Calculated properties

r2SCAN gives cubic GaSb in F4̄3m ([100] tensile test under a steady hydrostatic tensile preload of 2 GPa, otherwise free to deform, stress and strain zeroed after preloading) a minimum acoustic wave modulus ρv_min² (25% strain in tension) of 5.7 GPa.